| Formula | Space group | Method | Remark | Result | measured |
|---|---|---|---|---|---|
| magnesium fluoroborate | #1 | r2SCAN+rVV10 | - | static dielectric constant 4.0 | - |
| CsSeO2F | #8 | DFT (r2SCAN) | - | volume 20.3 A^3/atom | - |
| AgAuTe | #63 | HSE06 with spin-orbit coupling | - | valley splitting Δv of the valence band edge at the HSE06 level 0.000 meV | - |
| CsTa(BO3)2 | R-3m | DFT (r2SCAN) | without LO-TO splitting | highest optical phonon frequency at Γ 1232 1/cm | - |
| BaSbSe2I | #19 | r2SCAN+rVV10 | - | net magnetization 0.00 Bohr magnetons per atom | - |
| uranyl dibromide | #139 | r2SCAN+D4 | - | net magnetization 0.00 Bohr magnetons per atom | - |
| TaNi3 | #59 | r2SCAN, from the Fermi surface | - | average plasma frequency ωp 3.56 eV | - |
| La7Al | #187 | DFT (r2SCAN) | - | formation energy from the elements -0.07 eV/atom | - |
| gallium sesquiselenide | #12 | hybrid DFT (HSE06) | - | formation energy from the elements -0.55 eV/atom | Ga2Se3 (cubic, F-43m): formation enthalpy = -408.8 kJ/mol (298 K) |
| NiAs-type BeTe | P63/mmc | DFT (r2SCAN) | - | density 5.84 g cm⁻³; E_hull (compound itself excluded from the hull) 568 meV/atom; E_coh per atom 2.93 eV/atom; D(EF) 0.11 per eV per atom | BeTe (F-43m): cohesive energy = 661 kJ/mol (heats of formation); BeTe (zincblende, F-43m): density = 5.09 g/cm³ (calculated density) |
| PbCrSe2 | Cmcm | r2SCANh | - | r²SCANh bandgap Eg 1.60 eV; difference between the direct and fundamental band gaps (r2SCANh) 0.00 eV | - |
| Hf7Zn | #42 | DFT (r2SCAN) | - | formation energy from the elements 0.00 eV/atom | - |
| Ti2Nb4HgIn | Pmmm | DFT (r2SCAN) | - | volume 18.3 A^3/atom | - |
| CaFe2O4-type BaLa2O4 | - | hybrid DFT (HSE06) | - | calculated band gap Eg 4.54 eV | - |
| LiRh6B4 | #187 | linear response in PBEsol | - | EPC constant λ 0.32 | - |
| PrPd2Al3 | P6/mmm | DFT (r2SCAN) | - | volume 18.3 A^3/atom | - |
| Pb5Bi2O4F8 | #44 | DD-r2SCANH with spin-orbit coupling | - | difference between the lowest direct and fundamental band gaps (E_dir − Eg) in DD-r2SCANH 0.39 eV | - |
| LiAgZnS2 | #10 | hybrid DFT (HSE06) | - | calculated smallest direct band-gap energy Eg,dir 2.50 eV | - |
| CdHfF6 | #225 | hybrid DFT (HSE06) | - | formation energy from the elements -3.37 eV/atom | - |
| ZrBr2Cl2 | #13 | HSE06+D3 | - | calculated band gap Eg 4.11 eV | - |
| Cs3ScGe3Cl12 | #160 | r2SCAN+rVV10 | - | volume 31.5 A^3/atom | - |
| BeNiF6 | #148 | r2SCAN+U | - | modulus of rigidity (G) 62 GPa; Young's modulus 147 GPa | - |
| Pd2AuTe3Se3 | P31m | r2SCAN+rVV10 | - | volume 22.3 A^3/atom | - |
| KCa4(BO3)3 | #38 | DFT (r2SCAN) | - | formation energy from the elements -3.00 eV/atom | - |